Crystal & Symmetry & Method & Remark & ΔE_mix vs. Fm-3m Hf and Fm-3m Ti [meV per atom] \\
\hline
ordered Hf0.75Ti0.25 & No. 221 & PW91 & doubtful: it includes the strain energy of another functional's geometry & 21.87 \\